Calculated properties

tetragonal AlZn2Zr2 (P4/mbm); r²SCAN; unscreened Drude plasma energy: 3.31 eV; lowest principal unscreened plasma frequency: 3.14 eV; lowest plasmon frequency: 15.34 eV; α_s (opaque sample): 44 %; VLT (10 nm film): 21 %; spectral width of the indefinite-permittivity range: 0.00 eV
monoclinic PdCeNaSe3 (P2_1/m); r²SCAN+rVV10; unscreened Drude plasma energy: 1.53 eV; lowest principal unscreened plasma frequency: 0.37 eV; lowest plasmon frequency: 15.21 eV; α_s (opaque sample): 70 %; VLT (10 nm film): 54 %; spectral width of the indefinite-permittivity range: 0.12 eV
hexagonal GaMg7 (P-6m2); r²SCAN; unscreened Drude plasma energy: 5.93 eV; lowest principal unscreened plasma frequency: 5.85 eV; lowest plasmon frequency: 11.50 eV; −ε_1/ε_2 at 633 nm: 2.3; α_s (opaque sample): 13 %; VLT (10 nm film): 19 %
tetragonal Ga2Pd7Hf (I4/mmm); r²SCAN; unscreened Drude plasma energy: 3.32 eV; lowest principal unscreened plasma frequency: 2.40 eV; α_s (opaque sample): 42 %; VLT (10 nm film): 15 %; spectral width of the indefinite-permittivity range: 0.00 eV; mean ε2 over 800–2500 nm (interband only, no Drude term): 28
CaZr3N4 (P63/mmc); r²SCAN; unscreened Drude plasma energy: 4.47 eV; lowest principal unscreened plasma frequency: 3.63 eV; lowest plasmon frequency: 2.25 eV; energy width of the transparent range above the plasmon: 0.34 eV; −ε_1/ε_2 at 633 nm: 2.5; α_s (opaque sample): 40 %
rhombohedral Zn3RuSc2 (R-3m); r²SCAN; unscreened Drude plasma energy: 4.58 eV; lowest principal unscreened plasma frequency: 3.92 eV; lowest plasmon frequency: 14.48 eV; α_s (opaque sample): 40 %; VLT (10 nm film): 21 %; spectral width of the indefinite-permittivity range: 0.00 eV
hexagonal InPtLa (P-62m); r²SCAN; unscreened Drude plasma energy: 3.31 eV; lowest principal unscreened plasma frequency: 2.88 eV; lowest plasmon frequency: 12.32 eV; −ε_1/ε_2 at 633 nm: 0.06; α_s (opaque sample): 45 %; VLT (10 nm film): 28 %
hexagonal Ru3MnY2 (P6_3/mmc); r²SCAN; unscreened Drude plasma energy: 3.45 eV; lowest principal unscreened plasma frequency: 2.26 eV; lowest plasmon frequency: 9.45 eV; −ε_1/ε_2 at 633 nm: 0.05; α_s (opaque sample): 36 %; VLT (10 nm film): 18 %
hexagonal TiSb (P6_3/mmc); r²SCAN; unscreened Drude plasma energy: 1.62 eV; lowest principal unscreened plasma frequency: 1.03 eV; lowest plasmon frequency: 17.02 eV; α_s (opaque sample): 50 %; VLT (10 nm film): 26 %; spectral width of the indefinite-permittivity range: 0.00 eV
tetragonal AuNbHf2 (P4/mmm); r²SCAN; unscreened Drude plasma energy: 5.40 eV; lowest principal unscreened plasma frequency: 4.51 eV; lowest plasmon frequency: 14.93 eV; −ε_1/ε_2 at 633 nm: 0.15; α_s (opaque sample): 39 %; VLT (10 nm film): 27 %
LiAu6In (P-6m2); r²SCAN; unscreened Drude plasma energy: 6.99 eV; lowest principal unscreened plasma frequency: 6.71 eV; −ε_1/ε_2 at 633 nm: 2.1; α_s (opaque sample): 22 %; VLT (10 nm film): 42 %; spectral width of the indefinite-permittivity range: 0.00 eV
tetragonal MgScY2 (P4/mmm); r²SCAN; unscreened Drude plasma energy: 2.37 eV; lowest principal unscreened plasma frequency: 2.13 eV; lowest plasmon frequency: 11.91 eV; α_s (opaque sample): 44 %; VLT (10 nm film): 30 %; spectral width of the indefinite-permittivity range: 0.00 eV